Simulation summary

BeLa3AlS7 (P63, hexagonal), Sn dopant on an Al site, site fraction 1/4; AM05; calculated largest eigenvalue gap in the neighborhood of the Fermi level 1.167 eV; calculated E_gap (HOMO-LUMO) 0.050 eV
Ga4P3Sb (Amm2), Ge substituting for P (site 1 of 2), 8.33% Ge; r²SCAN+D3(BJ)-ATM; calculated largest eigenvalue gap in the neighborhood of the Fermi level 0.371 eV; calculated E_gap (HOMO-LUMO) 0.000 eV
rhombohedral In2O3, Sr dopant on an In site, site fraction 1/16; HSE06; calculated largest eigenvalue gap in the neighborhood of the Fermi level 2.292 eV; calculated E_gap (HOMO-LUMO) 0.000 eV; total spin moment ms of the cell 1 μB; maximum local spin moment 0.146 μB; vs lab value: undoped In2O3 (corundum type, R-3c): band gap = 3.0 eV (approximate)
K4GaBr5 (I4), neutral Br vacancy (6-fold site), 30-atom cell; r2SCAN; calculated largest eigenvalue gap in the neighborhood of the Fermi level 2.490 eV; calculated E_gap (HOMO-LUMO) 1.109 eV